SiCl₄ on bare beta-Si₃N₄(101̄0), 0.76 intact molecules per nm²; r2SCAN+rVV10 (remark: at best metastable, as a reacted form is lower in r2SCAN+rVV10); min. d(Cl–Si), adsorbate Cl to surface Si: 2.39 Å; largest-magnitude change in Si-Cl bond length on adsorption (signed): 0.122 Å
atomic Cl adsorbed on Si-terminated CoSi2(111) precovered with 6.3 CH2CHCH2 per nm², 1.12 nm² cell; rev-vdW-DF2 (remark: the surface itself rearranges; the layer rearranges into a higher form than its reference, and a lower one may exist; the search may have missed a lower arrangement of the layer); minimum bond length from adsorbed-species chlorine to surface silicon: 2.14 Å
adsorbed Cl atom on Si(100)-2×1 with each dimer capped by one NH₂ and one H and all NH₂ groups along one side of the row, adsorbate density 0.85 nm^-2; r2SCAN+rVV10 (remark: a self-trapped state could be lower; the gap nearly closes, so it's sensitive to the cell and method; a bond of the surface opens); min. d(Cl–Si), adsorbate Cl to surface Si: 2.12 Å; length of the shortest N-H···Cl H-bond, measured from the surface H atom to the acceptor: 2.59 Å
atomic Cl adsorbed on Si-terminated tetragonal MoSi2(112) precovered with 4.0 N(CH3)2 per nm², cell cross-section 1.24 nm^2; rev-vdW-DF2; minimum bond length from adsorbed-species chlorine to surface silicon: 2.16 Å
atomic chlorine on the nickel/silicon-terminated NiSi(111) surface precovered with oxygen at 10.4 atoms/nm², cell cross-section 1.16 nm^2; rev-vdW-DF2 (remark: the surface itself rearranges; the layer rearranges into a lower form than its reference; an adsorbed state may be short-lived; the layer has a lower arrangement that the search missed; the search may have missed a lower arrangement of the layer; may include a further rebuilding of the surface); minimum bond length from adsorbed-species chlorine to surface silicon: 2.07 Å